Task: estimate the PBEsol result for a neutral vacancy on the Mg sublattice (V_{Mg}) in Al4ZnMgO8 (R3m) (56-atom cell, from the pure elements).
Answer: formation energy 8.5 eV

Q: What does mBEEF give for As2Sb2Te3 (C2/m)?
A: The density of states within about 0.4 eV of the Fermi level is 0.174 states/eV per atom.

Q: What does PBEsol give for CrRbCs2F6 (Fm-3m)?
A: The mean electron effective mass is 2.12 m_e.

Task: estimate the HISS result for GaCu4Ge (C2/m).
Answer: density of states within about 0.4 eV of the Fermi level 0.173 states/eV per atom

Q: What does BEEF-vdW give for Al2CoRh (P4/mmm)?
A: The density of states within about 0.4 eV of the Fermi level is 0.394 states/eV per atom, the spin polarisation near the Fermi level is 11.80 % and the largest spin moment on one atom is 0.384 μB.

Q: What does r2SCAN give for a B atom occupying a C lattice site (B_{C}) in Y6C2PS3 (C2/m) (1 in 6)?
A: The lattice constant a is 6.630 Å, the lattice constant b is 11.48 Å, the lattice constant c is 6.770 Å, the mean distance from the doped site to its 6 nearest neighbours is 2.603 Å and the change in volume per atom is 1.035 %.

Task: estimate the optPBE-vdW result for a (110) surface slab of Al4CuCoRu2 (about 8 Å thick).
Answer: net magnetic moment 0.0 μB/atom

Q: What does HSE06 give for the AgW7 (010) surface (Cmmm) (4.4 Å film)?
A: The density of states within about 0.2 eV of the Fermi level is 0.550 states/eV per atom.

Q: What does HSE06 give for K4H3F (I4/mmm)?
A: The volume is 22 Å³/atom.

Task: estimate the r2SCAN result for the GaPt3Fe (010) surface (C2/c) (14.5 Å film).
Answer: mean distance to the nearest neighbour 2.598 Å, distance between the film's outermost nuclei 13.01 Å and shortest distance between two atoms 2.544 Å

Q: What does PBEsol+SOC give for the GaHfSc2 (110) surface (P4/mmm) (4.5 Å film)?
A: The density of states within about 0.2 eV of the Fermi level is 0.974 states/eV per atom.

Q: What does HISS give for the (110) surface of Sc4WRu5 (P4/mmm) (4.4 Å film) (remark: doubtful)?
A: The density of states within about 0.2 eV of the Fermi level is 0.440 states/eV per atom.

Task: estimate the r2SCAN result for a Ni atom occupying a Pt lattice site (Ni_{Pt}) (site 3 of 3) in platinous sulfide (P42/m) (1 in 16).
Answer: lattice constant a 6.435 Å, lattice constant c 6.588 Å, mean distance from the doped site to its 4 nearest neighbours 2.266 Å and change in volume per atom -0.887 %

Task: estimate the PET-MAD-S 1.6 (machine-learned potential) result for Zr7TaC4 (P3m1).
Answer: formation energy -0.7 eV/atom

Q: What does PBEsol give for the GaPdSc (11-20) surface (P-6m2) (6.5 Å film)?
A: The density of states within about 0.2 eV of the Fermi level is 0.846 states/eV per atom.

Q: What does r²SCAN-L give for the PdScSi (11-20) surface (P-6m2) (10.6 Å film) (remark: doubtful: the cells may differ in a second way, such as a distortion that only some of them made, so their differences needn't come from the stated change)?
A: The density of states within about 0.2 eV of the Fermi level is 0.463 states/eV per atom.

Q: What does PBEsol give for a Se atom occupying a Zn lattice site (Se_{Zn}) in zinc orthosilicate-II (1 in 12)?
A: The substitution energy is 4.7 eV.

Task: estimate the BEEF-vdW result for a neutral Hf interstitial (Hf_{i}) in TaHf3VS10 (P3m1) (45-atom cell) (remark: doubtful).
Answer: net spin moment of the cell 3.292 μB

Task: estimate the r²SCAN+SOC result for a neutral W-on-Ti antisite defect (W_{Ti}) in WTiB2 (Amm2) (28-atom cell, from the pure elements).
Answer: formation energy 1.5 eV

Q: What does r²SCAN+SOC give for a neutral Cu-on-Sc antisite defect (Cu_{Sc}) in Cu2ScCaGe2 (P-3m1) (24-atom cell)?
A: The density of states within about 0.4 eV of the Fermi level is 0.370 states/eV per atom.

Task: estimate the r2SCAN result for a Co atom occupying a Cr lattice site (Co_{Cr}) in Cr2MgTe4 (I41/amd) (1 in 8).
Answer: net spin moment of the cell 21 μB and largest spin moment on one atom 3.285 μB

Task: estimate the r2SCAN result for a Rh atom occupying a Pd lattice site (Rh_{Pd}) in MoSi2-type PdTi2 (I4/mmm) (1 in 9).
Answer: substitution energy -0.5 eV

Q: What does r²SCAN+D3(BJ)-ATM give for a neutral vacancy on the S sublattice (V_{S}) (site 8 of 10) in MoW4S10 (R3m) (45-atom cell, from the pure elements)?
A: The formation energy is 3.5 eV.

Q: What does r²SCAN+D3(BJ) give for Cu13Au3 (Amm2)?
A: The density of states within about 0.4 eV of the Fermi level is 0.277 states/eV per atom.

Task: estimate the HSE06 result for Hg2Cd3S4Te (Imm2).
Answer: lattice constant a 4.280 Å, lattice constant b 4.285 Å, lattice constant c 29.91 Å, density 6.020 g/cm³, mean distance to the nearest neighbour 2.589 Å and shortest distance between two atoms 2.561 Å

Task: estimate the HLE17 result for a sheet of ZrPt2Se4Te2 (Cm) (2 layers).
Answer: density of states within about 0.2 eV of the Fermi level 0.171 states/eV per atom

Q: What does r2SCAN give for a N atom occupying an O lattice site (N_{O}) in NiTeO (P4/nmm) (12.5% N)?
A: The density of states within about 0.4 eV of the Fermi level is 0.622 states/eV per atom.

Q: What does HSE06 give for the Cu2Ti (10-10) surface (P6/mmm) (3.6 Å film)?
A: The density of states within about 0.2 eV of the Fermi level is 0.799 states/eV per atom.

Task: estimate the HSE06 result for Bi2GaIn (I-42d) (remark: doubtful: it includes the strain energy of another functional's geometry).
Answer: formation energy -0.1 eV/atom

Q: What does r2SCAN give for In2ZnAg4 (C2/m)?
A: The volume is 19 Å³/atom.

Task: estimate the vdW-DF2 result for the Al2NiPtCo2 (110) surface (P4mm) (7.9 Å film).
Answer: work function 5.2 eV

Q: What does HSE06 give for a neutral vacancy on the Ni sublattice (V_{Ni}) in AlNiSc2 (Pmm2) (32-atom cell, from the pure elements) (remark: doubtful: it includes the strain energy of another functional's geometry)?
A: The formation energy is 1.5 eV.